Relaxed structures from a DFT study of the etch step (*O)3Si(OCH3) + HCl(g) → (*O)3SiCl + CH3OH(g) (HCl replacing OCH3) on α-cristobalite SiO2(101) with 4.9 OCH3 per nm²

They can include metastable forms, forms that only their symmetry keeps from distorting, and reference structures, such as a clean host or a free molecule. Many lattices were held, and may come from another functional. Learned potentials proposed many of the starting structures, and made any amorphous part.

A slab (7 C, 1 Cl, 29 H, 63 O and 32 Si atoms), relaxed in r2SCAN+rVV10 with the first 40 atoms held:
132
Lattice="12.8567 0 0 -2.0524 12.6918 0 0 0 25" pbc="T T F"
H 7.08 2.814 6
H 3.353 5.987 6
H -0.375 9.16 6
H 8.755 12.333 6
H 1.73 0.184 6.474
H 10.859 3.357 6.474
H 7.132 6.53 6.474
H 3.405 9.703 6.474
O 5.86 1.102 7.332
O 2.133 4.275 7.332
O 11.262 7.448 7.332
O 7.535 10.621 7.332
Si 6.589 2.542 7.355
Si 2.862 5.715 7.355
Si -0.866 8.888 7.355
Si 8.264 12.061 7.355
Si 2.254 0.295 7.843
O 9.267 0.518 7.774
Si 11.383 3.467 7.843
O 5.539 3.691 7.774
Si 7.656 6.64 7.843
O 1.812 6.864 7.774
Si 3.929 9.813 7.843
O 10.941 10.037 7.774
O 0 2.816 7.898
O 9.129 5.989 7.898
O 5.402 9.162 7.898
O 1.675 12.335 7.898
Si 5.232 0.017 8.345
O 2.383 1.84 8.29
Si 1.505 3.19 8.345
O 11.512 5.013 8.29
Si 10.634 6.363 8.345
O 7.785 8.186 8.29
Si 6.907 9.536 8.345
O 4.058 11.358 8.29
O 7.806 2.577 8.414
O 4.078 5.75 8.414
O 0.351 8.923 8.414
O 9.481 12.096 8.414
Si 9.105 1.719 8.844
Si 5.377 4.892 8.845
Si 1.65 8.065 8.846
Si 10.778 11.237 8.843
O 10.408 2.675 8.867
O 6.681 5.847 8.867
O 2.953 9.022 8.867
O -0.774 12.192 8.868
O 5.261 0.655 9.832
O 1.531 3.826 9.831
O 10.667 7.001 9.829
O 6.938 10.172 9.831
O 8.914 1.119 10.331
O 5.176 4.287 10.327
O 1.458 7.468 10.332
O 10.565 10.629 10.321
Si 4.695 0.398 11.32
O 0.199 2.15 11.323
Si 0.964 3.573 11.32
O 9.321 5.327 11.306
Si 10.093 6.748 11.316
O 5.596 8.488 11.3
Si 6.374 9.902 11.318
O 1.887 11.663 11.316
O 3.671 1.568 11.741
O -0.062 4.748 11.725
O 9.07 7.925 11.72
O 5.345 11.089 11.715
Si 9.528 1.299 11.816
Si 5.791 4.461 11.813
Si 2.064 7.637 11.823
Si -1.672 10.797 11.802
O 10.989 0.627 11.924
O 7.257 3.79 11.904
O 3.532 6.977 11.923
O -0.205 10.124 11.877
O 9.667 2.857 12.214
O 5.939 6.02 12.207
O 2.197 9.197 12.23
O -1.513 12.357 12.192
Si 12.511 1.011 12.328
Si 8.769 4.199 12.317
Si 5.052 7.366 12.33
Si 1.3 10.537 12.309
O 5.918 0.435 12.385
O 2.183 3.617 12.38
O 11.304 6.784 12.386
O 7.58 9.952 12.389
O 8.522 0.55 12.841
Si 3.481 2.768 12.819
O 4.801 3.707 12.843
Si -0.25 5.936 12.814
O 1.067 6.881 12.843
Si 8.884 9.105 12.819
O 10.201 10.054 12.844
Si 5.177 12.281 12.786
O -0.224 1.58 13.839
O 8.864 4.802 13.818
O 5.165 7.973 13.82
O 1.357 11.165 13.803
O 3.19 2.233 14.315
O -0.53 5.386 14.307
O 8.614 8.548 14.308
H 0.635 3.708 14.717
H 9.824 6.902 14.722
Cl 4.913 11.529 14.655
H 1.079 0.294 14.825
H 4.281 0.518 14.761
H 6.464 6.639 14.753
H 10.081 3.533 14.925
C 0.096 0.756 14.959
C 9.089 3.992 14.97
C 5.607 7.28 14.98
H 1.877 9.546 15.005
H 0.141 9.971 15.001
C 1.161 10.373 14.97
C 4.16 1.548 15.108
H 5.129 2.056 15.074
H 8.33 3.207 15.059
C 0.462 4.72 15.091
H 1.408 5.273 15.08
C 9.598 7.898 15.11
H 10.522 8.486 15.15
H 10.146 12.667 15.104
H 4.796 6.672 15.395
H 5.913 8.027 15.714
H 0.121 1.396 15.843
H 9.033 4.641 15.846
H 1.316 11.014 15.84
H 3.798 1.546 16.138
H 0.091 4.671 16.116
H 9.191 7.811 16.12

A slab (7 C, 1 Cl, 29 H, 63 O and 32 Si atoms), relaxed in r2SCAN+rVV10 with the first 40 atoms held:
132
Lattice="12.8567 0 0 -2.0524 12.6918 0 0 0 25" pbc="T T F"
H 7.08 2.814 6
H 3.353 5.987 6
H -0.375 9.16 6
H 8.755 12.333 6
H 1.73 0.184 6.474
H 10.859 3.357 6.474
H 7.132 6.53 6.474
H 3.405 9.703 6.474
O 5.86 1.102 7.332
O 2.133 4.275 7.332
O 11.262 7.448 7.332
O 7.535 10.621 7.332
Si 6.589 2.542 7.355
Si 2.862 5.715 7.355
Si -0.866 8.888 7.355
Si 8.264 12.061 7.355
Si 2.254 0.295 7.843
O 9.267 0.518 7.774
Si 11.383 3.467 7.843
O 5.539 3.691 7.774
Si 7.656 6.64 7.843
O 1.812 6.864 7.774
Si 3.929 9.813 7.843
O 10.941 10.037 7.774
O 0 2.816 7.898
O 9.129 5.989 7.898
O 5.402 9.162 7.898
O 1.675 12.335 7.898
Si 5.232 0.017 8.345
O 2.383 1.84 8.29
Si 1.505 3.19 8.345
O 11.512 5.013 8.29
Si 10.634 6.363 8.345
O 7.785 8.186 8.29
Si 6.907 9.536 8.345
O 4.058 11.358 8.29
O 7.806 2.577 8.414
O 4.078 5.75 8.414
O 0.351 8.923 8.414
O 9.481 12.096 8.414
Si 9.105 1.719 8.843
Si 5.377 4.892 8.845
Si 1.65 8.064 8.845
Si 10.779 11.238 8.844
O 10.408 2.675 8.867
O 6.681 5.848 8.867
O 2.952 9.022 8.867
O -0.774 12.193 8.868
O 5.259 0.653 9.833
O 1.53 3.829 9.829
O 10.666 7.001 9.829
O 6.937 10.171 9.832
O 8.912 1.117 10.328
O 5.181 4.29 10.33
O 1.456 7.459 10.327
O 10.575 10.633 10.325
Si 4.689 0.405 11.321
O 0.192 2.16 11.32
Si 0.961 3.582 11.318
O 9.312 5.338 11.312
Si 10.09 6.756 11.316
O 5.587 8.494 11.304
Si 6.369 9.906 11.319
O 1.868 11.677 11.325
O 3.672 1.582 11.738
O -0.063 4.76 11.722
O 9.072 7.94 11.714
O 5.343 11.096 11.712
Si 9.526 1.304 11.812
Si 5.79 4.467 11.818
Si 2.063 7.636 11.815
Si -1.67 10.809 11.81
O 10.986 0.629 11.923
O 7.255 3.795 11.919
O 3.529 6.971 11.922
O -0.206 10.134 11.905
O 9.668 2.863 12.202
O 5.939 6.027 12.21
O 2.205 9.199 12.202
O -1.513 12.371 12.195
Si 12.506 1.022 12.326
Si 8.771 4.204 12.322
Si 5.045 7.369 12.332
Si 1.307 10.537 12.317
O 5.912 0.438 12.386
O 2.177 3.626 12.38
O 11.3 6.792 12.387
O 7.571 9.954 12.393
O 8.519 0.56 12.839
Si 3.476 2.778 12.818
O 4.795 3.719 12.847
Si -0.252 5.946 12.813
O 1.064 6.894 12.843
Si 8.882 9.114 12.818
O 10.192 10.071 12.845
Si 5.175 12.288 12.783
O -0.235 1.602 13.833
O 8.879 4.796 13.825
O 5.15 7.974 13.824
O 1.404 11.128 13.824
O 3.183 2.239 14.312
O -0.526 5.397 14.308
O 8.622 8.551 14.306
H 4.284 0.525 14.736
H 0.64 3.722 14.728
H 9.81 6.898 14.745
Cl 4.92 11.537 14.654
H 6.468 6.671 14.775
H 1.013 0.289 14.854
H 10.112 3.495 14.88
H 2.246 9.563 14.909
C 0.046 0.787 14.969
C 9.138 3.985 14.969
C 5.576 7.269 14.985
C 1.428 10.288 14.975
H 12.12 0.035 15.119
C 4.153 1.548 15.099
H 5.119 2.065 15.078
H 8.359 3.224 15.1
C 0.473 4.74 15.09
H 1.42 5.29 15.06
C 9.624 7.915 15.099
H 10.562 8.479 15.072
H 0.478 9.754 15.089
H 4.777 6.617 15.354
H 5.821 8.01 15.747
H 0.083 1.441 15.842
H 9.145 4.639 15.843
H 1.587 10.924 15.847
H 3.787 1.524 16.127
H 0.114 4.705 16.12
H 9.258 7.882 16.127

A slab (7 C, 1 Cl, 29 H, 63 O and 32 Si atoms), relaxed in r2SCAN+rVV10 with the first 40 atoms held:
132
Lattice="12.8567 0 0 -2.0524 12.6918 0 0 0 25" pbc="T T F"
H 7.08 2.814 6
H 3.353 5.987 6
H -0.375 9.16 6
H 8.755 12.333 6
H 1.73 0.184 6.474
H 10.859 3.357 6.474
H 7.132 6.53 6.474
H 3.405 9.703 6.474
O 5.86 1.102 7.332
O 2.133 4.275 7.332
O 11.262 7.448 7.332
O 7.535 10.621 7.332
Si 6.589 2.542 7.355
Si 2.862 5.715 7.355
Si -0.866 8.888 7.355
Si 8.264 12.061 7.355
Si 2.254 0.295 7.843
O 9.267 0.518 7.774
Si 11.383 3.467 7.843
O 5.539 3.691 7.774
Si 7.656 6.64 7.843
O 1.812 6.864 7.774
Si 3.929 9.813 7.843
O 10.941 10.037 7.774
O 0 2.816 7.898
O 9.129 5.989 7.898
O 5.402 9.162 7.898
O 1.675 12.335 7.898
Si 5.232 0.017 8.345
O 2.383 1.84 8.29
Si 1.505 3.19 8.345
O 11.512 5.013 8.29
Si 10.634 6.363 8.345
O 7.785 8.186 8.29
Si 6.907 9.536 8.345
O 4.058 11.358 8.29
O 7.806 2.577 8.414
O 4.078 5.75 8.414
O 0.351 8.923 8.414
O 9.481 12.096 8.414
Si 9.105 1.719 8.843
Si 5.378 4.892 8.846
Si 1.65 8.064 8.845
Si 10.778 11.237 8.843
O 10.408 2.674 8.868
O 6.681 5.848 8.867
O 2.952 9.022 8.868
O -0.774 12.192 8.868
O 5.259 0.655 9.832
O 1.531 3.83 9.829
O 10.667 6.999 9.831
O 6.939 10.17 9.832
O 8.907 1.115 10.327
O 5.184 4.289 10.331
O 1.454 7.462 10.329
O 10.57 10.633 10.324
Si 4.693 0.4 11.321
O 0.198 2.151 11.313
Si 0.962 3.575 11.316
O 9.316 5.33 11.31
Si 10.092 6.749 11.317
O 5.595 8.487 11.302
Si 6.373 9.901 11.319
O 1.883 11.666 11.32
O 3.671 1.57 11.743
O -0.066 4.748 11.724
O 9.073 7.931 11.717
O 5.345 11.089 11.714
Si 9.526 1.297 11.809
Si 5.791 4.462 11.82
Si 2.062 7.632 11.818
Si -1.671 10.804 11.807
O 10.987 0.622 11.91
O 7.258 3.794 11.923
O 3.53 6.972 11.918
O -0.206 10.13 11.89
O 9.671 2.856 12.2
O 5.937 6.021 12.216
O 2.198 9.193 12.218
O -1.514 12.364 12.199
Si 12.505 1.016 12.319
Si 8.775 4.197 12.322
Si 5.046 7.367 12.332
Si 1.304 10.535 12.312
O 5.918 0.436 12.383
O 2.179 3.619 12.377
O 11.302 6.783 12.389
O 7.577 9.95 12.392
O 8.523 0.551 12.839
Si 3.476 2.77 12.819
O 4.797 3.708 12.846
Si -0.251 5.934 12.815
O 1.066 6.88 12.842
Si 8.884 9.107 12.819
O 10.197 10.061 12.846
Si 5.178 12.282 12.784
O -0.245 1.602 13.825
O 8.892 4.787 13.826
O 5.149 7.978 13.821
O 1.382 11.145 13.813
O 3.177 2.234 14.314
O -0.525 5.384 14.309
O 8.619 8.547 14.308
H 4.294 0.53 14.738
H 0.664 3.721 14.716
H 9.809 6.894 14.743
Cl 4.915 11.532 14.655
H 10.142 3.476 14.849
H 6.4 6.605 14.769
H 1.006 0.317 14.877
H 1.965 9.495 14.943
C 0.02 0.783 14.963
C 9.178 3.981 14.967
C 5.573 7.287 14.991
C 1.254 10.328 14.972
H 12.113 0.005 15.077
C 4.141 1.546 15.11
H 5.099 2.078 15.115
H 8.393 3.235 15.13
C 0.474 4.729 15.093
H 1.411 5.297 15.088
C 9.614 7.907 15.106
H 10.55 8.475 15.099
H 0.236 9.932 15.06
H 4.74 6.723 15.423
H 5.917 8.034 15.707
H 0.004 1.428 15.844
H 9.225 4.643 15.834
H 1.471 10.949 15.844
H 3.755 1.504 16.131
H 0.1 4.669 16.117
H 9.234 7.861 16.129

A slab (7 C, 1 Cl, 29 H, 63 O and 32 Si atoms), relaxed in r2SCAN+rVV10 with the first 40 atoms held:
132
Lattice="12.8567 0 0 -2.0524 12.6918 0 0 0 25" pbc="T T F"
H 7.08 2.814 6
H 3.353 5.987 6
H -0.375 9.16 6
H 8.755 12.333 6
H 1.73 0.184 6.474
H 10.859 3.357 6.474
H 7.132 6.53 6.474
H 3.405 9.703 6.474
O 5.86 1.102 7.332
O 2.133 4.275 7.332
O 11.262 7.448 7.332
O 7.535 10.621 7.332
Si 6.589 2.542 7.355
Si 2.862 5.715 7.355
Si -0.866 8.888 7.355
Si 8.264 12.061 7.355
Si 2.254 0.294 7.843
O 9.266 0.518 7.774
Si 11.383 3.467 7.843
O 5.539 3.691 7.774
Si 7.656 6.64 7.843
O 1.812 6.864 7.774
Si 3.929 9.813 7.843
O 10.942 10.037 7.774
O 0 2.816 7.898
O 9.129 5.989 7.898
O 5.402 9.162 7.898
O 1.675 12.335 7.898
Si 5.232 0.017 8.345
O 2.383 1.84 8.29
Si 1.505 3.19 8.345
O 11.512 5.013 8.29
Si 10.634 6.363 8.345
O 7.785 8.186 8.29
Si 6.907 9.536 8.345
O 4.058 11.358 8.29
O 7.806 2.577 8.414
O 4.078 5.75 8.414
O 0.351 8.923 8.414
O 9.48 12.096 8.414
Si 9.105 1.719 8.844
Si 5.377 4.892 8.846
Si 1.65 8.065 8.846
Si 10.778 11.237 8.844
O 10.408 2.674 8.868
O 6.681 5.848 8.867
O 2.953 9.022 8.868
O -0.774 12.192 8.869
O 5.263 0.656 9.832
O 1.532 3.824 9.832
O 10.665 6.999 9.831
O 6.938 10.174 9.83
O 8.909 1.114 10.328
O 5.181 4.292 10.33
O 1.456 7.468 10.332
O 10.568 10.63 10.323
Si 4.688 0.399 11.317
O 0.184 2.154 11.318
Si 0.957 3.574 11.318
O 9.308 5.332 11.31
Si 10.087 6.75 11.316
O 5.588 8.49 11.291
Si 6.368 9.904 11.315
O 1.875 11.666 11.304
O 3.668 1.572 11.735
O -0.064 4.754 11.72
O 9.067 7.932 11.716
O 5.339 11.091 11.711
Si 9.52 1.298 11.813
Si 5.785 4.466 11.82
Si 2.058 7.641 11.823
Si -1.677 10.802 11.808
O 10.979 0.622 11.926
O 7.251 3.795 11.926
O 3.524 6.978 11.93
O -0.211 10.129 11.895
O 9.664 2.858 12.203
O 5.931 6.025 12.217
O 2.194 9.202 12.224
O -1.519 12.364 12.193
Si 12.5 1.015 12.325
Si 8.768 4.2 12.323
Si 5.045 7.374 12.328
Si 1.299 10.544 12.308
O 5.906 0.429 12.387
O 2.17 3.609 12.385
O 11.295 6.782 12.389
O 7.57 9.952 12.389
O 8.51 0.556 12.84
Si 3.474 2.766 12.818
O 4.788 3.713 12.843
Si -0.255 5.937 12.814
O 1.057 6.889 12.844
Si 8.876 9.108 12.818
O 10.19 10.061 12.847
Si 5.17 12.28 12.785
O -0.236 1.594 13.833
O 8.885 4.791 13.827
O 5.166 8 13.809
O 1.379 11.178 13.798
O 3.195 2.224 14.314
O -0.53 5.381 14.305
O 8.605 8.545 14.305
H 0.643 3.711 14.724
H 9.814 6.902 14.727
Cl 4.915 11.526 14.654
H 0.995 0.248 14.834
H 4.356 0.554 14.755
H 6.397 6.662 14.819
H 10.115 3.477 14.868
C 0.044 0.773 14.965
C 9.147 3.978 14.968
C 5.529 7.304 14.995
H 1.948 9.586 15.011
H 0.202 9.968 15.019
C 1.211 10.394 14.974
H 12.1 0.043 15.13
C 4.192 1.576 15.105
H 5.139 2.125 15.071
H 8.361 3.228 15.108
C 0.471 4.728 15.088
H 1.416 5.282 15.061
C 9.592 7.901 15.109
H 10.517 8.487 15.14
H 4.693 6.698 15.36
H 5.789 8.051 15.747
H 0.117 1.427 15.836
H 9.173 4.634 15.841
H 1.359 11.05 15.835
H 3.832 1.554 16.135
H 0.11 4.69 16.117
H 9.189 7.823 16.121

A slab (7 C, 1 Cl, 29 H, 63 O and 32 Si atoms), relaxed in r2SCAN+rVV10 with the first 40 atoms held:
132
Lattice="12.8567 0 0 -2.0524 12.6918 0 0 0 25" pbc="T T F"
H 7.08 2.814 6
H 3.353 5.987 6
H -0.375 9.16 6
H 8.755 12.333 6
H 1.73 0.184 6.474
H 10.859 3.357 6.474
H 7.132 6.53 6.474
H 3.405 9.703 6.474
O 5.86 1.102 7.332
O 2.133 4.275 7.332
O 11.262 7.448 7.332
O 7.535 10.621 7.332
Si 6.589 2.542 7.355
Si 2.862 5.715 7.355
Si -0.866 8.888 7.355
Si 8.264 12.061 7.355
Si 2.254 0.295 7.843
O 9.267 0.518 7.774
Si 11.383 3.467 7.843
O 5.539 3.691 7.774
Si 7.656 6.64 7.843
O 1.812 6.864 7.774
Si 3.929 9.813 7.843
O 10.941 10.037 7.774
O 0 2.816 7.898
O 9.129 5.989 7.898
O 5.402 9.162 7.898
O 1.675 12.335 7.898
Si 5.232 0.017 8.345
O 2.383 1.84 8.29
Si 1.505 3.19 8.345
O 11.512 5.013 8.29
Si 10.634 6.363 8.345
O 7.785 8.186 8.29
Si 6.907 9.536 8.345
O 4.058 11.358 8.29
O 7.806 2.577 8.414
O 4.078 5.75 8.414
O 0.351 8.923 8.414
O 9.481 12.096 8.414
Si 9.102 1.719 8.84
Si 5.378 4.892 8.842
Si 1.65 8.063 8.845
Si 10.779 11.238 8.846
O 10.409 2.67 8.87
O 6.681 5.848 8.866
O 2.951 9.022 8.867
O -0.774 12.194 8.869
O 5.251 0.652 9.836
O 1.545 3.812 9.839
O 10.673 7.004 9.827
O 6.947 10.174 9.83
O 8.874 1.114 10.318
O 5.186 4.281 10.32
O 1.458 7.444 10.323
O 10.58 10.645 10.333
Si 4.72 0.379 11.337
O 0.278 2.091 11.33
Si 1.014 3.533 11.338
O 9.377 5.28 11.287
Si 10.12 6.715 11.315
O 5.613 8.47 11.278
Si 6.39 9.882 11.317
O 1.928 11.635 11.333
O 9.077 7.865 11.744
O 5.36 11.057 11.736
O 10.99 0.583 11.807
Si 9.527 1.266 11.784
O 3.686 1.528 11.796
Si 5.825 4.455 11.795
O -0.037 4.679 11.767
Si 2.086 7.595 11.806
Si -1.659 10.779 11.821
O 7.289 3.774 11.866
O 3.558 6.94 11.885
O -0.183 10.128 11.884
O 9.688 2.814 12.211
O 5.984 6.014 12.184
O 2.214 9.153 12.211
Si 12.48 0.987 12.297
Si 8.8 4.164 12.298
Si 5.072 7.344 12.305
Si 1.334 10.503 12.314
O -1.538 12.329 12.275
O 5.962 0.426 12.375
O 2.226 3.572 12.405
O 11.344 6.753 12.368
O 7.602 9.916 12.382
O 8.566 0.506 12.841
O 4.84 3.72 12.833
Si -0.223 5.898 12.82
O 1.105 6.829 12.836
Si 8.896 9.061 12.825
O 10.223 9.995 12.841
Si 5.201 12.257 12.799
Si 3.551 2.752 12.857
O 12.448 1.619 13.792
O 8.887 4.772 13.797
O 5.171 7.951 13.795
O 1.424 11.094 13.817
H 2.213 0.602 14.185
O -0.522 5.39 14.326
O 8.624 8.521 14.32
O 3.463 2.27 14.39
H 10.857 0.637 14.72
H 9.821 6.856 14.695
Cl 4.936 11.529 14.674
H 0.563 3.669 14.751
H 6.423 6.589 14.754
C 11.909 0.891 14.892
C 2.614 1.276 14.946
H 10.116 3.541 14.93
H 1.68 9.324 14.891
H 8.368 3.179 15.046
C 9.113 3.978 14.959
C 5.579 7.252 14.966
C 1.186 10.299 14.973
C 0.438 4.692 15.117
H 1.408 5.2 15.104
C 9.61 7.848 15.102
H 10.541 8.425 15.14
H 0.11 10.146 15.119
H 10.42 12.659 15.066
H 4.747 6.665 15.37
H 1.786 1.756 15.475
H 3.202 0.686 15.651
H 5.891 7.996 15.701
H 11.979 1.524 15.779
H 9.033 4.634 15.827
H 1.594 10.829 15.835
H 0.064 4.667 16.143
H 9.213 7.748 16.114
